According to LDA on r2SCAN+rVV10 geometries, a freestanding (001)-oriented antipolar Pbca ZrO$_2$ thin film with a thickness of 6 cation layers (hkl in the 10.1 × 5.3 × 5.1 Å cell setting, NH-for-O substitution at 2 per 53 Å² on each face) (remark: not checked against measurements; the bare film is only metastable) has an E$_{sub}$ per O replaced by NH (referenced to the clean slab, NH$_3$ consumed, H$_2$O formed, negative if favored) of 0.981 eV.
At the HSE06 on r2SCAN+rVV10 geometries level, a free-standing (100) film of 6 cation layers cut from antipolar orthorhombic (Pbca) Hf0.5Zr0.5O2 (indexed on a 10.0 × 5.2 × 5.1 Å cell, Hf and Zr in alternate planes, with 2 × (O replaced by NH) on each face per 27 Å² cell) (remark: not checked against measurements; the bare film is only metastable) shows an E$_{sub}$ per O replaced by NH (referenced to the clean slab, NH$_3$ consumed, H$_2$O formed, negative if favored) of 0.823 eV.
At the HSE06 on r2SCAN+rVV10 geometries level, a free-standing (001) slab of tetragonal (P42/nmc) HfO$_2$ with 6 cation layers (H$_2$O adsorbed on both surfaces at 4 per 25 Å² each, indexed to lattice parameters 3.6, 3.6 and 5.2 Å) (remark: the same calculation in r2SCAN+rVV10 missed its lab check; the bare film is only metastable; it may have no barrier to the lower form; only metastable) shows a reaction energy per H$_2$O taken up by the bare film (negative if exothermic) of -0.712 eV.